DFT results

C15 TaV₂ by HSEsol => spin magnetic moment of Ta 0.03 Bohr magnetons, spin magnetic moment of V 0.13 Bohr magnetons
C14 TaMn₂ by r2SCAN+rVV10 => spin magnetic moment of Ta 0.01 Bohr magnetons, spin magnetic moment of Mn 2.65 Bohr magnetons